{"formula": "interstitial F at the Σ9 (221)[1-10] symmetric tilt grain boundary in fluorite CoSi2", "case": "area per solute atom of 1.27 nm²", "xc": "RPBE", "remark": "not checked against measurements", "E_seg at the most stable site, relative to a bulk CoSi2 interstitial site (negative = bound) [eV]": -1.53}
{"formula": "hydrogen incorporated interstitially at the coincidence phase boundary between Si-terminated, (111)-oriented CoSi2 and (0001)-oriented titanium", "case": "interfacial solute density of one atom per 0.86 nm², 7:12 surface cells in coincidence at 10.9°, titanium layer strained by -2.2% and -2.2%", "xc": "RPBE", "remark": "not checked against measurements; an idealized interface, with no sites tried inside the Ti; the partner has distorted; the interface was relaxed in a higher electronic state", "E_seg at the most stable site, relative to a bulk CoSi2 interstitial site (negative = bound) [eV]": -1.59}
{"formula": "interstitial B in the coincidence interface between Ta-terminated WC-type TaN(0001) and Si-terminated CoSi2(111)", "case": "A = 0.86 nm² per solute, coincidence lattice of 7:12 surface meshes, azimuthal rotation 10.9°, TaN strained by -2.2% and -2.2%", "xc": "RPBE", "remark": "not checked against measurements; an idealized interface, with no sites tried inside the TaN", "E_seg at the most stable site, relative to a bulk CoSi2 interstitial site (negative = bound) [eV]": -2.43}
{"formula": "interstitial H at the coincidence interface of Si-terminated CoSi2(111) with bcc Ta(110)", "case": "interfacial solute density of one atom per 1.22 nm², 5:8 surface cells in coincidence at 24.7°, tantalum layer strained by 0.5% and -1.5%", "xc": "PBEsol", "remark": "not checked against measurements; an idealized interface, with no sites tried inside the Ta", "E_seg at the most stable site, relative to a bulk CoSi2 interstitial site (negative = bound) [eV]": -1.14}
{"formula": "CoSi2(111)/3C-SiC(111) coincidence interface (Si/Si termination) containing interstitial N", "case": "A = 1.10 nm² per solute, coincidence lattice of 9:13 surface meshes, azimuthal rotation 13.9°, SiC strained by 1.5% and 1.5%", "xc": "RPBE", "remark": "not checked against measurements; an idealized interface, with no sites tried inside the SiC", "E_seg at the most stable site, relative to a bulk CoSi2 interstitial site (negative = bound) [eV]": -1.97}
{"formula": "interstitial O at the coincidence interface of Si-terminated CoSi2(111) with N-terminated wurtzite AlN(000-1)", "case": "A = 1.10 nm² per solute, coincidence lattice of 9:13 surface meshes, azimuthal rotation 13.9°, AlN strained by 0.7% and 0.7%", "xc": "PBEsol", "remark": "not checked against measurements; an idealized interface, with no sites tried inside the AlN; a lower, rearranged form isn't counted", "E_seg at the most stable site, relative to a bulk CoSi2 interstitial site (negative = bound) [eV]": -1.77}